DFT results

La8Ir3 (R-3) was studied in r2SCAN, where its DOS near EF (about ±0.4 eV) equals 1.021 states/eV per atom. Within LDA, HfMoS2Te2 (Cm) is found to have a DOS near EF (about ±0.4 eV) of 0.446 states/eV per atom. Ru3Ni2Al5 (P2/m) was studied in LDA, where its DOS near EF (about ±0.4 eV) equals 0.314 states/eV per atom. Within r2SCAN, SrPtAl2 (R-3m) is found to have a DOS near EF (about ±0.4 eV) of 0.585 states/eV per atom. Within r2SCAN, a Ca-for-Zr substitution in CdI2-type ZrTe2 (substituted fraction x = 1/9) (remark: doubtful) is found to have a DOS near EF (about ±0.4 eV) of 0.257 states/eV per atom. Within WC, Zr substituting for Pb in PbO2 (Pnma) (1 in 8) (remark: doubtful: the average over energy may be far from the value at the Fermi level itself, and can even change the other way) is found to have a DOS near EF (about ±0.4 eV) of 0.438 states/eV per atom. Within PBEsol, UO2 (Fm-3m) (remark: doubtful) is found to have a DOS near EF (about ±0.4 eV) of 1.475 states/eV per atom and a spin polarization near EF of 85.39 %. Li substituting for V in VIr3 (Pm-3m) (1 in 8) was studied in SCAN+rVV10, where its DOS near EF (about ±0.4 eV) equals 0.599 states/eV per atom. Ti13Mo13Si2C24 (P1) (intermediate pair) was studied in HISS, where its DOS near EF (about ±0.4 eV) equals 0.063 states/eV per atom. Within r2SCAN, a neutral C-on-N antisite (next to 2 Nb and 4 Ti) in Ti2Nb2CN3 (P4/mmm) (32-atom cell) is found to have a DOS near EF (about ±0.4 eV) of 0.401 states/eV per atom. A Pt-for-Pd substitution in Pd2In3 (P-3m1) (substituted fraction x = 1/12) was studied in SG4, where its DOS near EF (about ±0.4 eV) equals 0.282 states/eV per atom. Within r²SCAN+SOC, TaW3N4 (C2) is found to have a DOS near EF (about ±0.4 eV) of 0.345 states/eV per atom and an energy of mixing ΔE_mix (reference states: WN and TaN, both in space group I41md) of -8.202 meV per atom. Within PBEsol, a Si-for-Sn substitution in Ti2Sn (P6_3/mmc) (substituted fraction x = 1/12) is found to have a DOS near EF (about ±0.4 eV) of 0.905 states/eV per atom. Mn2FeGa (P4/mmm) was studied in r2SCAN (remark: doubtful: it relaxed to a cell whose proportions differ from the given one's by over 8%), where its DOS near EF (about ±0.4 eV) equals 0.602 states/eV per atom, its spin polarization near EF equals -55.76 % and its maximum local spin moment equals 3.474 Bohr magnetons. An O-for-N substitution in Hf3ZrCN3 (Pm-3m) (substituted fraction x = 1/12) was studied in r2SCAN, where its DOS near EF (about ±0.4 eV) equals 0.266 states/eV per atom. A Ga-for-Pd substitution in Pd3In7 (Im-3m) (substituted fraction x = 1/12) was studied in optPBE-vdW, where its DOS near EF (about ±0.4 eV) equals 0.255 states/eV per atom. Within HSE06, MnIr5Sn6 (P321) (pair in the far arrangement) is found to have a DOS near EF (about ±0.4 eV) of 0.365 states/eV per atom, a spin polarization near EF of -7.14 %, a total magnetic moment per cell of 8.091 Bohr magnetons and a maximum local spin moment of 4.223 Bohr magnetons. A Si-for-As substitution in MgPt5As (P4/mmm) (substituted fraction x = 1/4) was studied in MS0, where its DOS near EF (about ±0.4 eV) equals 0.452 states/eV per atom. A Ge-for-Al substitution (site 2 of 6) in Re4Al11 (P-1) (dopant: Ge, 9.09%) was studied in PBEsol, where its DOS near EF (about ±0.4 eV) equals 0.138 states/eV per atom. Within MVS, a neutral O interstitial in Ba6Os2N6O (R-3) (30-atom cell) (remark: doubtful) is found to have a DOS near EF (about ±0.4 eV) of 0.359 states/eV per atom, a spin polarization near EF of 7.74 %, a total magnetic moment per cell of 1.289 Bohr magnetons and a maximum local spin moment of 0.730 Bohr magnetons. Within HSE06, neutral interstitial H in Mg10LaPd2 (P-1) (cell size N_atoms = 26) is found to have a DOS near EF (about ±0.4 eV) of 0.404 states/eV per atom. A neutral Se-on-In antisite (5-fold site) in In3Se2 (Fdd2) (cell size N_atoms = 30) was studied in r2SCAN, where its DOS near EF (about ±0.4 eV) equals 0.222 states/eV per atom. Within PBEsol, La2Pd6Sn (P-3) (remark: doubtful: the average over energy may be far from the value at the Fermi level itself, and can even change the other way) is found to have a DOS near EF (about ±0.4 eV) of 0.509 states/eV per atom. An Au-for-Ag substitution in LaYAgZn (F-43m) (substituted fraction x = 1/8) was studied in r²SCAN+rVV10, where its DOS near EF (about ±0.4 eV) equals 0.881 states/eV per atom. Zr2Ti3Ge4 (P2_1/c) was studied in HSEsol, where its DOS near EF (about ±0.4 eV) equals 0.470 states/eV per atom. Within LDA, Sn substituting for Ti in corundum-type Ti2O3 (R-3c) (1 in 16) is found to have a DOS near EF (about ±0.4 eV) of 0.516 states/eV per atom. A Nb-for-Mo substitution (site 2 of 2) in V5Mo3 (P4/mmm) (substituted fraction x = 1/12) was studied in r²SCAN+D3(BJ), where its DOS near EF (about ±0.4 eV) equals 1.103 states/eV per atom. Within r2SCAN, Y3Pt8Cu (P1) is found to have a DOS near EF (about ±0.4 eV) of 0.542 states/eV per atom. Within rVV10, a neutral Te vacancy (site 2 of 3) in Hf2TiTe6 (P-3m1) (cell size N_atoms = 36) is found to have a DOS near EF (about ±0.4 eV) of 0.484 states/eV per atom. TiV2Ir (P42/mmc) was studied in PBEsol, where its DOS near EF (about ±0.4 eV) equals 0.841 states/eV per atom. Within r2SCAN, ZrWMo2S8 (P3m1) is found to have a DOS near EF (about ±0.4 eV) of 0.133 states/eV per atom. Within r2SCAN, a Si-for-Al substitution in WCrFeAl (F-43m) (substituted fraction x = 1/8) (remark: doubtful: the cells may be in different spin or electronic states, so their differences needn't come from the stated change) is found to have a DOS near EF (about ±0.4 eV) of 0.705 states/eV per atom, a spin polarization near EF of -67.33 % and a maximum local spin moment of 1.337 Bohr magnetons.